Calculated properties

Calculations on Ni(acac)2 adsorbed on Al/Ni-terminated NiAl(110) precovered with 7.3 CH3 per nm² (1.64 nm² cell, acac: acetylacetonate) with rev-vdW-DF2 yield a max. C-C bond length (adsorbate) of 1.51 Å, a d_Ni–O of the adsorbed species of 1.84 Å and a d_C–O of the adsorbed species of 1.28 Å.

Calculations on CH3C(CH2)CH3 adspecies on the Si termination of Mo3Si(110) with rev-vdW-DF2 yield a max. C-C bond length (adsorbate) of 1.50 Å.

With rev-vdW-DF2, we obtain for cyclo-CH2CH2CH2CHCH_ads at the Cu(111) surface a max. C-C bond length (adsorbate) of 1.54 Å.

With rev-vdW-DF2, we obtain for Cu(acac)2 adsorbed on Al-terminated θ-CuAl2(001) precovered with 5.5 C2H5 per nm² (1.83 nm² cell, acac: acetylacetonate) (remark: the surface itself rearranges; it may split as it lands) a max. C-C bond length (adsorbate) of 1.51 Å, a longest Cu–O bond in the adsorbed species of 1.93 Å and a d_C–O of the adsorbed species of 1.28 Å.

With rev-vdW-DF2, we obtain for surface-bound Ir(C2H4)2(acac) on Ir(211) (acac: acetylacetonate) a max. C-C bond length (adsorbate) of 1.51 Å, a longest Ir–O bond in the adsorbed species of 2.29 Å and a longest C–O bond in the adsorbed species of 1.38 Å.

With rev-vdW-DF2, we obtain for Ru(C2H5)Cp(CO) adsorbed on Ru(0001) (remark: some starts fell apart, so it may be short-lived) a max. C-C bond length (adsorbate) of 1.52 Å and a d_C–O of the adsorbed species of 1.24 Å.

Calculations on cyclo-CH2CH2CH2CH2CH2_ads at the Mo(111) surface with rev-vdW-DF2 yield a max. C-C bond length (adsorbate) of 1.55 Å.

With rev-vdW-DF2, we obtain for Sc(CH3NC(CH3)NCH2)Cp2 adsorbed on Al/Sc-terminated Al3Sc(111) (remark: some starts fell apart, so it may be short-lived) a max. C-C bond length (adsorbate) of 1.50 Å and a d_Sc–N of the adsorbed species of 2.20 Å.

Calculations on Ru(CH3NC(CH3)NCH2)(Me-amd)(CO)2 adsorbed on Ru/Si-terminated CsCl-type RuSi(110) (Me-amd: N,N'-dimethylacetamidinate) with rev-vdW-DF2 (remark: some starts fell apart, so it may be short-lived) yield a max. C-C bond length (adsorbate) of 1.51 Å, a longest Ru–N bond in the adsorbed species of 2.43 Å, a longest Ru–C bond in the adsorbed species of 2.00 Å and a d_C–O of the adsorbed species of 1.19 Å.

Calculations on Rh(CF3C(O)CC(CF3)O)(CO)2 adsorbed on Rh(111) with rev-vdW-DF2 yield a max. C-C bond length (adsorbate) of 1.56 Å and a longest C–F bond in the adsorbed species of 1.37 Å.

With rev-vdW-DF2, we obtain for Al(N(CH3)2)Cp adsorbed on Al/Rh-terminated RhAl(110) a max. C-C bond length (adsorbate) of 1.45 Å.

Calculations on cyclo[CH2CH2CH2CH2CH2] adsorbed on Ni-terminated δ-Ni2Si(100) (axes b < a < c) with rev-vdW-DF2 yield a max. C-C bond length (adsorbate) of 1.55 Å.